Computed values

At the WC level, CuAgIn (No. 9) shows a cell volume per atom of 17.0 Å³ per atom. At the HSE06 level, In3GaP4 (No. 156) shows an enthalpy of formation of -0.35 eV atom⁻¹. At the PET-OMat-S (machine-learned potential) level, Zn3WN4 (No. 121) (-1% biaxial strain in the (100) plane) shows a cell volume per atom of 12.4 Å³ per atom. According to r²SCAN, NaRhS2 (No. 164) has a length of lattice vector a of 3.600 angstrom, a lattice parameter c of 6.336 angstrom, a crystal density of 4.436 g/cc, an average nearest-neighbor distance of 2.516 angstrom, a shortest S–neighbor distance in the first coordination shell of 2.401 angstrom and a distance from sulfur to the furthest atom in its first coordination sphere of 2.401 angstrom. At the PET-OMat-S (machine-learned potential) level, LaPd4Cu (No. 65) shows an incompressibility of 119 GPa. At the PBEsol level, CaFI (P4/nmm) shows an enthalpy of formation of -2.92 eV atom⁻¹. According to r2SCAN+D3(BJ), CsRbTe (No. 129) (+3% biaxial strain in the (001) plane) has a calculated E_g of 2.17 eV. At the PBEsol level, Sr2Pt3Ge (No. 166) (remark: without LO-TO splitting) shows a highest-frequency Γ mode without LO–TO splitting of 192 1/cm. According to r2SCAN+rVV10, W3MoS4O4 (Pm) (-3% uniaxial strain along [100]) has a calculated minimum direct energy gap of 1.379 eV. According to optB88-vdW, Sn5S3Te2 (No. 12) has a cell volume per atom of 29.3 Å³ per atom. According to EV93, Ac2SeSCl2 (No. 115) has a mean high-frequency relative permittivity of 4.463, a long-wavelength index of refraction (isotropic average) of 2.113 and a signed birefringence (n_ε − n_ω) of 0.000. According to MACE-MPA-0 (machine-learned potential), ScAl4N5 (I-4m2) (remark: without LO-TO splitting) has a highest-frequency Γ mode without LO–TO splitting of 814 1/cm. According to rev-vdW-DF2, SnGeSSe (Pmn21) has a cell volume per atom of 24.1 Å³ per atom. According to r²SCAN, CsBaSrO6I (No. 146) has a cell volume per atom of 18.8 Å³ per atom. According to DD-r2SCANH+SOC, InGaSeTe (P3m1) (-0.5% biaxial strain in the (0001) plane) has a calculated minimum direct energy gap of 1.000 eV. At the PET-MAD-S 1.6 (machine-learned potential) level, CsInZrF6 (No. 5) shows a lowest optical-branch frequency at the BZ center (negative for an imaginary mode) of -42.64 1/cm. According to PET-OMAD-S (machine-learned potential), Ga2PAs (No. 12) has a cell volume per atom of 21.5 Å³ per atom. At the PBEsol+DMFT level, Mo2Sn3Sb (No. 42) shows a long-time d-shell moment in the paramagnet (maximum over sites) of 0.125 Bohr magnetons, a maximum instantaneous local moment of a d shell of 1.734 Bohr magnetons and a quasiparticle mass renormalisation of 1.119. At the LAK level, LiIrBi2O6 (R3) shows an average DOS within approximately ±0.2 eV of the Fermi level of 0.414 states/eV per atom. According to DD-RSH-CAM, Au2AsPO8 (C2) (+3.6% uniaxial strain along [010]) has a calculated E_g of 5.39 eV. At the PET-OMat-S (machine-learned potential) level, In4GaSb3Te3 (No. 25) shows an aggregate shear-wave velocity V_S of 1.583 km s⁻¹ and a Debye temperature from elastic constants of 158.2 K. At the HSE06 level, GaZrN2 (No. 12) shows a calculated E_g of 0.00 eV. At the PBEsol level, K2Ti2F4BrCl3 (No. 107) shows an alloy formation enthalpy from the P4/mmm parent compounds KTiF2Cl2 and KTiF2Br2 of 1.859 meV atom⁻¹, a Voigt-Reuss-Hill Poisson ratio ν_VRH of 0.288, a longitudinal wave speed c_L in a polycrystal of 5.362 km s⁻¹, an aggregate shear-wave velocity V_S of 2.925 km s⁻¹ and a Debye temperature from elastic constants of 351.5 K. At the PET-OMat-S (machine-learned potential) level, KSrMgIn (No. 216) shows an enthalpy of formation of 0.01 eV atom⁻¹.